Computed values

1. BaPdSe2 (Cmcm), (110) surface: r2SCAN ionization energy 3.66 eV
2. MoTaTi₂Zr₄Se₁₆ (C2/m, monoclinic), (001) slab: r2SCAN+rVV10 ionization energy 5.65 eV
3. titanium(IV) nitrate (P2₁/c, monoclinic), (011) slab: r2SCAN+rVV10 ionization energy 9.04 eV
4. gallium vanadate (C2/m, monoclinic), (001) slab: r2SCAN ionization energy 8.57 eV